Compound	System	Functional	Remark	Sc-C distance in the transition state (breaking bond) [Å]	Magnitude of the transition state's imaginary frequency (rigid slab) [cm-1]	Net Bader charge on the adsorbate in the transition state [e]	Zero-point correction to the forward barrier [eV]
reaction ScCp2* → Sc(Cp)* + (Cp)* on Al/Sc-terminated Al3Sc(111)	-	rev-vdW-DF2	-	4.16	56	0.10	0.00
reaction Sc(acac)* → Sc* + acac* on Sc/Si-terminated ScSi(010) (axes c < a < b)	acac: acetylacetonate	rev-vdW-DF2	the program warned about an electronic state	3.38	66	-0.77	-0.04